Formula; Space group; Functional; Remark; Energy relative to the composition-weighted average of In2Au4BiSb and In2Ag4BiSb in their Amm2 forms [meV per atom]
Bi2Au7AgIn4Sb2; Cm; GGA-PBEsol; doubtful: the cell and its end members may not have kept one structure; 0.785